Calculated properties

Q: What does DD-r2SCAN give for a pair made of the N vacancy and Ge on the Si site in β-silicon nitride (P63/m, hexagonal) (ground-state configuration in each charge state) (remark: not checked against measurements)?
A: The trace of the relaxation volume tensor for q = +1, E_F at the VBM is 1.7 Å3, the relaxation volume ΔV_rel of the +1 charge state, Fermi energy at the conduction band edge is 4.0 Å3, the biaxial strain coefficient of the formation energy ((001) plane, tensile strain positive) in charge state +1, Fermi energy at the valence-band maximum is -201 meV/%, the lowest slope of formation energy vs. tensile strain among defect orientations, uniaxial stress along [100], charge +1, Fermi level at the valence band maximum is -128 meV/% and the formation energy change per unit tensile strain under [100] uniaxial stress, highest value over orientations, q = +1, E_F at the valence band maximum is 44 meV/%.

Task: estimate the r2SCAN+rVV10 result for the band of the antisymmetric Ru-C stretch of C bonded to O and Ru (one mode per cell) at the reacting site after the step O-Ru(C5H5)(CO)2* + H2O → O-Ru(OH)(CO)2* + CpH (earlier: RuCpEt(CO)2 binds at O-H and loses Et as C2H6) on α-cristobalite SiO2(101) with 4.9 single silanols per nm² (1.6 nm² cell) (remark: the product may have lower forms).
Answer: mean length of the bonds involved in the stretch 1.826 angstrom and longitudinal interatomic force constant (Cartesian IFC) of the bond 17.3 eV/Å²

Task: estimate the RPBE//rev-vdW-DF2 result for the CHNH* → HCN* + H* step on Al-terminated D0₂₃-ZrAl3(110) (remark: not checked against measurements).
Answer: ΔE_rxn (species adsorbed separately) 0.20 eV

Q: What does HSE06 + transition-state theory with r2SCAN prefactors give for a-In-Sn-Zn-O (In:Sn:Zn = 3:1:2) containing an H_i defect (mean across samples) (remark: a learned potential made the glass; the activation energy is too high, to judge by measurements on In-Ga-Zn oxides)?
A: The E_a(D) of the defect (q = +1, 100–400 °C) is 1.08 eV.

Q: What does r2SCAN+rVV10 give for Janus monolayer SnGeSe2 of SnS type with Ge–Se in the top sublayer and Sn–Se in the bottom sublayer (geometry optimization started from a polar phase) (remark: not checked against measurements)?
A: The lattice constant along the armchair direction is 4.599 angstrom, the lattice constant along the zigzag direction is 3.956 angstrom, the separation of the two outermost atomic planes is 2.78 angstrom, the ferroelectric displacement of the metal atoms in the armchair direction is 0.499 angstrom, the in-plane 2D electric polarization is 410 pC/m and the change in electrostatic potential from the vacuum below to the vacuum above is -0.392 V.

Task: estimate the B3LYP-D4/C-PCM with no outer waters result for the [Ce(C2H7O7P2)(H2O)6]2+ cation in aqueous media (square antiprismatic, doublet, ligand bound by 2 phosphoryl O, protonated at alcohol O and phosphoryl O ×3; ligand, in any protonation state: 1-hydroxyethane-1,1-diphosphonate).
Answer: bond distance d(O–H) for the H with the most positive atomic charge 0.974 angstrom, vibrational ZPE 686.6 kJ/mol and CN of Ce 8

Task: estimate the harmonic transition-state theory on optB88-vdW//rev-vdW-DF2 result for the reaction HCl* + O* → OH* + Cl* on Si/Ti-terminated C54-TiSi2(131) (axes a < b < c) (remark: the same calculation in rev-vdW-DF2 missed its lab check on barriers; a reactant or product has no intact minimum).
Answer: log10 of the reverse rate coefficient in s⁻¹ per surface site at 300 °C, for unit coverages of the reacting species -2.9

Q: What does optB88-vdW//rev-vdW-DF2 give for the dissociation SiH3Cl* → SiH3* + Cl* on the mixed Ru/Si-terminated RuSi(110) surface (CsCl structure) precovered with 2.1 tmm per nm² (0.97 nm² cell, tmm: trimethylenemethane) (remark: the same calculation in rev-vdW-DF2 missed its lab check on clean surfaces' barriers; the barrier may be too high, as the path starts above the reactants' lowest state; the path may rise further; only an estimate, as no saddle converged)?
A: The reverse activation barrier from the separately adsorbed products is 0.62 eV and the E_a,app (from the gas-phase reactant) is -1.04 eV.

Q: What does HSE06-D3(BJ)//r2SCAN+rVV10 give for the reaction Cu* + Cl* + HNMe2(g) → Cu(NMe2)* + HCl(g) at a top Cu atom (originally bonded to 3 Cl) on CuCl(110) slab (1.60 nm² supercell) (remark: not checked against measurements; the whole slab distorted, so it may not be the real surface)?
A: The reaction energy of ligand uptake is 1.15 eV.

Q: What does DD-r2SCAN give for Ir on the Si site in zinc-blende Si0.5Ge0.5 (F-43m, cubic) (chemically ordered alloy, total spin moment of 1 μ_B in the 0 charge state and 0 μ_B in the -1 charge state) (remark: the same atoms are lower as another defect; the spin is unsure; from an extrapolated curve; such barriers missed their lab check, and real ones can be far lower)?
A: The hole capture barrier E_b (classical, CCD, initial charge state q = -1) is 0.82 eV.

Q: What does ωB97X-D3(BJ) give for the gas-phase abstraction Mo((CH3)3CN)2Cl2 + SiH3 → Mo((CH3)3CN)2Cl + SiH3Cl?
A: The Hirshfeld partial charge on the Mo atom of the first product is 0.64 e, the distance between the newly bonded Si and Cl atoms in the second product is 2.05 angstrom, the BO_Mayer(Si–Cl) of the new bond in product 2 is 1.13 and the charge on the silicon centre in the second product by Hirshfeld partitioning is 0.34 e.

Q: What does PBEsol on r2SCAN geometries give for dissolved Cr in HfN (Fm-3m) (rich limits set by the pure elements or spontaneous vacancies, ignoring other compounds) (remark: the same calculation in r2SCAN missed its lab check)?
A: The equilibrium activation energy for diffusion by the Hf vacancy mechanism, relative to its most stable site (Hf-rich limit) is 5.12 eV and the activation energy for Hf-vacancy-mediated diffusion at equilibrium under N-rich conditions, referenced to the most stable site is 3.23 eV.

Q: What does optB86b-vdW give for a bilayer of α-In2Se3-type Ga2Te3 (fourfold side down) on α-In2Se3-type Ga2Te3 (fourfold side up) in AcBbA AcCbA stacking (stacking written from the bottom layer up, anion sites capitalized) (remark: not checked against measurements; rough, as the gap is nearly or fully closed; a layer's own planes slip at some shifts, so it may keep its form only by symmetry; sensitive to the choice of valence shells)?
A: The energy relative to AcBbA BaAcB stacking is 93.82 meV per unit cell and the spacing of the atomic planes bounding the van der Waals gap is 4.209 angstrom.

Q: What does hybrid DFT (HSE06) give for a pair made of a C interstitial and C on the Si site in 4H-silicon carbide (ground-state configuration in each charge state) (remark: the spin is unsure; not checked against measurements)?
A: The V_rel (q = 0) is 1.1 Å3, the slope of the defect formation energy versus biaxial strain in the (001) plane (tensile positive) for charge state 0 is -5 meV/%, the strain derivative of the defect formation energy for uniaxial stress along [100] (tensile strain positive), charge state 0, minimum over defect orientations is -75 meV/% and the strain sensitivity of the defect formation energy under [100] uniaxial tensile stress, signed maximum over orientations (q = 0) is 144 meV/%.

Task: estimate the DFT (r2SCAN) result for an O atom (bonded to 1 In and 3 Zn at 1.90 to 2.26 Å) in amorphous ternary oxide containing indium and zinc in a mole ratio of 1 to 2 (pristine, quenched model 6) (remark: such values missed their lab check; a learned potential made the glass).
Answer: C_Q(¹⁷O) -2.12 MHz and asymmetry η_Q of the quadrupole coupling tensor 0.58

Task: estimate the B3LYP-D4/C-PCM result for the fourth intermediate in the aqueous cleavage of the Si-N bond of Si(SiH3)2(NH2)-NHSiH3 (a cluster model of silicon-rich nitride) by HF2⁻ (3 further explicit waters, etchant at 1 mol/L, associative path; at this point: adduct).
Answer: r(Si–N_leaving) 2.098 angstrom